Computed values

With r2SCAN+D3(BJ)+SOC, we obtain for the (11-20) Ga2NbZr3C2 surface (No. 156) (6.5 Å thick film) an electron work function of 3.00 eV.
Calculations on the (11-20) CoIr3 surface (No. 187) (8.1 Å thick film) with HSE06 (remark: doubtful) yield an electron work function of 4.68 eV.
With HSE06, we obtain for the (001) InZn3 surface (No. 63) (8.4 Å thick film) an electron work function of 4.33 eV.
Calculations on the (110) PdMoV2 surface (No. 123) (4.3 Å thick film) with vdW-DF3-opt2 yield an electron work function of 4.68 eV.
Calculations on the (110) GaAu surface (No. 62) (7.8 Å thick film) with LDA yield an electron work function of 4.60 eV.
Calculations on the (010) NiPdSr2As4 surface (No. 38) (11.1 Å thick film) with PBEsol yield an electron work function of 3.65 eV.
With HSE06, we obtain for a sheet of CoSe (cobalt(II) selenide) (No. 166) (2 monolayers) an electron work function of 4.53 eV.
With r2SCAN, we obtain for a sheet of Mn3RhTe8 an electron work function of 4.71 eV.
With MS0, we obtain for a (10-10) film of AlInPt4Y2 (approximately 8 Å thick, with Ni on the outermost Pt sites) an electron work function of 3.47 eV.
Calculations on the (100) Cu4Au2Pt3 surface (No. 12) (4.0 Å thick film) with BEEF-vdW yield an electron work function of 5.06 eV.
Calculations on the (110) NiPtSb4 surface (No. 10) (9.5 Å thick film) with r2SCAN yield an electron work function of 4.70 eV.
Calculations on the (100) Mo6WNb2 surface (No. 12) (12.1 Å thick film) with HSEsol yield an electron work function of 3.94 eV.
With HSE06, we obtain for the (001) marcasite-type ruthenium dinitride surface (4.0 Å thick film) an electron work function of 3.45 eV.
Calculations on the (100) surface of Co2PtNi (I4/mmm) (7.2 Å film) with r2SCAN yield an electron work function of 4.77 eV.
With HSE06, we obtain for the (110) YLa2Mg5 surface (No. 139) (12.9 Å thick film) an electron work function of 3.26 eV.
Calculations on the (11-20) ZrHf3CN2 surface (No. 160) (4.8 Å thick film) with r2SCAN yield an electron work function of 3.34 eV.